a learned potential, quasi-harmonic to first order, on a structure that the potential relaxed and DFT didn't gives KSrGeNbO6 in F-43m a mean linear thermal expansivity at 300 K calculated with a machine-learned force field (MLFF) of 7.4 10⁻⁶/K, a mean linear thermal expansion coefficient from 300 to 1000 K predicted by a machine-learning potential of 8.9 10⁻⁶/K, a MLIP-predicted mode-averaged Gruneisen parameter at T = 300 K of 1.60, a thermal pressure coefficient αK_T at 300 K (MLIP) of 4.42 MPa/K, an α_a(300 K) from a machine-learned interatomic potential of 7.4 10⁻⁶/K and an α_b (300 K, MLIP) of 7.4 10⁻⁶/K.